{"formula": "Fe2ScF9", "sg": "P-3m1", "case": "(01-11) surface, ending in half a plane of F over Fe2ScF6, from the bulk band edges", "xc": "HSE06 hybrid DFT", "electron affinity (EA) [eV]": 5.98}
{"formula": "ilmenite-type ZnSnO3", "sg": "R-3", "case": "(10-17) surface, ending in O over ZnO and SnO, from the bulk band edges", "xc": "HSE06 hybrid DFT", "electron affinity (EA) [eV]": 5.17}
{"formula": "LaZnPO", "sg": "P4/nmm, tetragonal", "case": "(102) surface, outermost layer ZnO, subsurface P, from the bulk band edges", "xc": "HSE06 hybrid DFT", "electron affinity (EA) [eV]": 2.82}
{"formula": "CdGa2SnAs4", "sg": "I-42m, tetragonal", "case": "(001) surface, outermost layer a half layer of Ga, subsurface 2 As, from the bulk band edges", "xc": "HSE06 hybrid DFT", "electron affinity (EA) [eV]": 4.32}
{"formula": "SnP2O6 (tin(II) metaphosphate)", "sg": "P21/c, monoclinic", "case": "(100) surface, outermost layer Sn, subsurface O, from the bulk band edges", "xc": "HSE06 hybrid DFT", "electron affinity (EA) [eV]": 1.59}
{"formula": "MgMnSi2O6", "sg": "C2/c, monoclinic", "case": "(001) surface, outermost layer O, subsurface O and SiO, from the bulk band edges", "xc": "HSE06 hybrid DFT", "electron affinity (EA) [eV]": 1.83}
{"formula": "Cu2InAlTe4", "sg": "I-4, tetragonal", "case": "(101) surface, outermost layer Te, subsurface In, from the bulk band edges", "xc": "r2SCAN+rVV10", "electron affinity (EA) [eV]": 3.93}
{"formula": "alpha-Hg3S2Cl2", "case": "(100) surface, outermost layer 2 Cl, subsurface 2 Hg, from the bulk band edges", "xc": "HSE06 hybrid DFT", "electron affinity (EA) [eV]": 4.66}
{"formula": "Ca5Te3O14", "sg": "Cmce, orthorhombic", "case": "(110) surface, outermost layer O, subsurface O and 2 O, from the bulk band edges", "xc": "HSE06 hybrid DFT", "electron affinity (EA) [eV]": 5.20}
{"formula": "NiSO4 (nickel sulfate)", "sg": "Cmcm, orthorhombic", "case": "(110) surface, outermost layer O, subsurface S and 2 O, from the bulk band edges", "xc": "r2SCAN+U", "electron affinity (EA) [eV]": 6.39}
{"formula": "MgS (magnesium sulfide)", "sg": "R3m, rhombohedral", "case": "(01-12) surface, outermost layer a half layer of S, subsurface Mg, S and Mg, from the bulk band edges", "xc": "r2SCAN meta-GGA", "electron affinity (EA) [eV]": 2.59}
{"formula": "KLuS2 (potassium lutetium sulfide)", "sg": "R-3m, rhombohedral", "case": "(0001) surface, outermost layer a half layer of K, subsurface S, from the bulk band edges", "xc": "HSE06 hybrid DFT", "remark": "The ionisation energy lies outside the usual range, so it may be wrong", "electron affinity (EA) [eV]": -1.14}
{"formula": "La2Se2S", "sg": "Cmc21, orthorhombic", "case": "(100) surface, outermost layer La2Se2S, subsurface La2Se2S, from the bulk band edges", "xc": "HSE06 hybrid DFT", "electron affinity (EA) [eV]": 2.86}
{"formula": "PbFCl-type NdSF", "case": "(001) surface, outermost layer S, subsurface Nd, from the bulk band edges", "xc": "r2SCAN meta-GGA", "remark": "4f levels left out", "electron affinity (EA) [eV]": 5.05}
{"formula": "ScGaO3", "sg": "P63cm, hexagonal", "case": "(11-20) surface, outermost layer Ga3O5, subsurface O, from the bulk band edges", "xc": "HSE06 hybrid DFT", "electron affinity (EA) [eV]": 2.45}
{"formula": "alpha-magnesium sulfate", "case": "(110) surface, outermost layer a half layer of Mg, subsurface O, from the bulk band edges", "xc": "HSE06 hybrid DFT", "electron affinity (EA) [eV]": 0.67}